Computed values

compound & system & functional & remark & result \\
\hline
amorphous InGaZnO$_{4}$ generated with a cooling rate of 3 K/ps & interstitial H (charge 0; as H on metal; nearest metals In at 2.0 Å, Ga at 2.1 Å, Ga at 2.7 Å, Ga at 2.7 Å and In at 2.8 Å) & DFT (r2SCAN) & not checked against measurements; a learned potential made the glass; the structure isn't a minimum in HSE06; this form is never the stable one in HSE06 & In, Ga and H hyperfine-induced ESR width (SD of the full spectrum about its centre) 31.6 mT; square root of the second central moment of the full EPR spectrum due to In, Ga and H hyperfine interactions without the nucleus contributing most 20.4 mT; spin-density participation ratio normalised to a cell of about 170 atoms 0.032 \\
COOH on Ru(0001) with 9.8 preadsorbed CO per nm² & surface cell area 1.02 nm² & rev-vdW-DF2 & this method missed its lab check on clean surfaces & formation energy relative to H$_{2}$O(g), CH$_{4}$(g) and H$_{2}$(g) 1.25 eV; change in adsorption energy relative to the clean surface (positive = weaker binding) 0.23 eV \\
α-cristobalite SiO$_{2}$(101) surface with 4.9 single silanol groups per nm² & C atom (bonded to 3 H and Al; one of 2 alike) of intact adsorbed AlMe2F, surface concentration Γ = 0.61 nm⁻² & HSE06 ΔSCF on r²SCAN+rVV10 geometries & its lab check passed, but had no case like this & C 1s BE (vs. E$_{vac}$ of the adsorbate-free surface, one-point calibration to experiment) 288.83 eV \\
single Mo adatom at a close-packed step on Mo(110) with Mg in every other edge site & - & transition-state theory on PBEsol with r²SCAN+rVV10's prefactor & the same calculation in r2SCAN+rVV10 missed its lab check on barriers; the adatom is metastable, as it's lower once it enters or rearranges the surface; the added element's arrangement is assumed; the prefactor is assumed, and may be tenfold off & interlayer mass-transport rate per path, exchange mechanism, downward, at 25 °C 1600 s⁻¹; interlayer mass-transport rate per path, exchange mechanism, downward, at 100 °C 110000 s⁻¹; interlayer mass-transport rate per path, exchange mechanism, downward, at 250 °C 1.3e+07 s⁻¹; interlayer mass-transport rate per path, exchange mechanism, downward, at 400 °C 1.8e+08 s⁻¹ \\
amorphous Si$_{3}$N$_{4}$ surface with 4.3 NH$_{2}$ nm⁻² and 4.3 NH nm⁻² & reaction N-H* + Ru(EtCp)(NC4H4) → N-Ru(EtCp)* + pyrrole (Ru(EtCp)(NC4H4) = (ethylcyclopentadienyl)(pyrrolyl)ruthenium) at a full inhibitor layer of acetic acid (bound by AcOH + NH2* → C2H3O2* + NH3; 4.3 per nm²), less one molecule per cell,, lateral cell area 1.16 nm², under 10 Pa of gas & transition-state theory on optB88-vdW//r²SCAN+rVV10 & not checked against measurements; its edge-sharing tetrahedra may be unusually reactive; one patch of a glass that a learned potential made; the slab has a lower form; with estimated vibrations & log10 of the net rate per site in s⁻¹ at 150 °C, for this reaction in the absence of competing ones -17.8; log10 of the net rate per site in s⁻¹ at 250 °C, for this reaction in the absence of competing ones -13.5; log10 of the net rate per site in s⁻¹ at 350 °C, for this reaction in the absence of competing ones -10.8 \\
monoclinic HfO$_{2}$ & oxygen–silicon defect pair (O$_{\mathrm{i}}$–Si$_{\mathrm{Hf}}$), minimum-energy configuration at every charge state & hybrid DFT (HSE06) & not checked against measurements & thermodynamic transition level ε(0/-2) relative to the valence band maximum at a hydrostatic volumetric strain of -1.5% 2.440 eV; thermodynamic transition level ε(0/-2) relative to the valence band maximum at a hydrostatic volumetric strain of +1.5% 2.587 eV; ε(0/-2) − E$_{VBM}$ at -2% biaxial (001) strain 2.577 eV; ε(0/-2) − E$_{VBM}$ at +2% biaxial (001) strain 2.536 eV; ε(0/-2) − E$_{VBM}$ under [100] uniaxial stress at -1% strain 2.535 eV; ε(0/-2) − E$_{VBM}$ under [100] uniaxial stress at +1% strain 2.482 eV \\
SiH2(NHtBu)2 adsorbed on bare Si(100), with buckled dimers (p(2×2)) & coverage 0.42 per nm², reacted: split into SiC8H21N2 (on Si) and H (on Si), 1 Si-H bond opened & rev-vdW-DF2//r²SCAN+rVV10 & the same calculation in r2SCAN+rVV10 missed its lab check; other products may be lower & reactive adsorption energy from the gas (negative if exothermic) -3.10 eV \\